Q: What does the study of doping limits (r2SCAN, against HSE06's band edges) give for Zn₄O₃S in I4̄2m, no. 121?
A: The E_CBM − E_pin for n-type doping is -1.49 eV, the p-type doping limit above the VBM is 0.71 eV and the lower of the n-type and p-type doping limits is -1.49 eV.

Task: estimate the r2SCAN+rVV10 result for the (101) facet of Zn₃In₆P₈ in I4̄m2, no. 119.
Answer: E_surf 0.64 J m⁻²